Simulation summary

Within r²SCAN, N3 Sc2 Sn2 Ta2 in P-3m1 is found to have a formation energy of -1.20 eV/atom.

Within derived from HSE06, and from the study of self-trapping (r2SCAN, with the carrier's self-interaction removed), with any spin-orbit correction, La1 O9 Ta3 in Pmma is found to have a calculated band gap, with any spin-orbit shift, less the depth of the self-trapped hole's level of 1.75 eV.

MgZn3Te4 in I-42m was studied in r2SCAN+rVV10, where its density equals 5.16 g/cm³, its energy above competing phases equals 14 meV/atom and its cohesive energy equals 2.75 eV/atom.

the (1 0 0) barium yttrium oxide surface in Pnma was studied in r²SCAN, where its surface energy equals 0.97 J/m2.

Mg4Ta6Mo6InGeC9 in P1 was studied in r²SCAN, where its formation energy equals -0.38 eV/atom.

Within r²SCAN, F2 In2 Mg6 O18 Sb2 Zn5 in I-4 is found to have a density of 5.29 g/cm³, an energy above competing phases of 38 meV/atom and a cohesive energy of 4.51 eV/atom.

Within r²SCAN, the (001) surface of ErScNi in Pm (no spin) is found to have a surface energy of 1.17 J/m2.

Within r²SCAN, Ga2 Ni1 in Pmm2 is found to have a density of 7.53 g/cm³, an energy above competing phases of 24 meV/atom, a cohesive energy of 3.79 eV/atom and a states at Fermi level of 0.31 per eV per atom.

Within HSE, O7 P1 Sn1 V1 in P-1 is found to have a calculated least direct gap of 5.04 eV and a calculated band gap with spin-orbit coupling of 4.94 eV.

Within r2SCAN+U, Li2 O12 Pb1 Te1 W2 in P2/c is found to have a calculated band gap of 2.28 eV.

Within the study of doping limits (r2SCAN, against HSE06's band edges), Ba2 Bi1 O6 Sc1 in Fm-3m is found to have a p-type doping limit above the valence-band top of 1.03 eV and a n-type doping limit below the conduction-band bottom of 0.82 eV.

Hg7SnP4Br6 in P213 was studied in r2SCAN+rVV10, where its shear modulus equals 14 GPa and its Young's modulus equals 39 GPa.

Within r2SCAN+rVV10, Ca3 In3 S8 Sc8 Se8 in R-3m is found to have a volume of 23.4 Å³/atom.

Al2 Eu3 O12 Si3 in Ia-3d was studied in GGA-PBEsol, where its energy to lift an f electron into the empty bands, in the Hubbard-I limit equals 1.7 eV.

Within r²SCAN, RbBiO3 in Fd-3m is found to have a net magnetic moment of 0.00 μB/atom.

Si2 Ti3 in P4/mbm was studied in r²SCAN, where its formation energy equals -0.80 eV/atom.